{"compound": "(010)-oriented CrB-type YGe surface", "system": "film 16.1 angstroms in thickness", "method": "DFT (PBE)", "workfunction [eV]": 2.6}
{"compound": "orthorhombic molybdenum hemicarbide (Mo2C)", "space_group": "Pbcn, orthorhombic", "system": "(001)-oriented surface, film 7.8 angstroms in thickness", "method": "DFT (PBEsol)", "surface energy σ [J/m2]": 3.6}
{"compound": "rhombohedral Ag1 Au3", "space_group": "R-3m, rhombohedral", "method": "DFT (PBE)", "remark": "doubtful", "average DOS within approximately ±0.4 eV of the Fermi level [states/eV per atom]": 0.331}
{"compound": "(11-20)-oriented rhombohedral Ag1 Al1 surface", "space_group": "R-3m, rhombohedral", "system": "film 7.3 angstroms in thickness", "method": "PET-MAD-S 1.6 (machine-learned potential)", "surface energy σ [J/m2]": 1.1}
{"compound": "tetragonal ordered Mg0.8Cd0.2S", "space_group": "I-4m2, tetragonal", "method": "DFT (PBE)", "calculated Eg [eV]": 2.7}
{"compound": "orthorhombic ordered Ba0.5Sr0.5PbO3", "space_group": "Imm2, orthorhombic", "method": "SevenNet-0 (machine-learned potential)", "average volume per atom [A^3/atom]": 16}
{"compound": "1H-CaAlSi", "method": "DFT (PBE)", "average DOS within approximately ±0.2 eV of the Fermi level [states/eV per atom]": 0.349, "mean Fermi speed [10⁵ m/s]": 6.524}
{"compound": "(001)-oriented monoclinic Fe3 Ni2 surface", "space_group": "C2/m, monoclinic", "system": "film 16.5 angstroms in thickness", "method": "DFT (PBE)", "workfunction [eV]": 4.6}